Computed values

At the DFT-PBE level, Zr2TiN3 (space group C2/m) (C2/m order with 50% unlike pairs) shows a D_calc of 6.615 g/cc, a mean nearest-neighbour distance of 2.206 Å, a unit-cell parameter a of 16.53 Å, a length of lattice vector b of 3.181 Å, a lattice parameter c of 5.516 Å and a β (conventional cell) of 109.5 deg.
At the DFT-r2SCAN level, TiPtS4 (space group P2/m) shows a direction-averaged hole mass m_h (harmonic mean) of 0.477 m_0.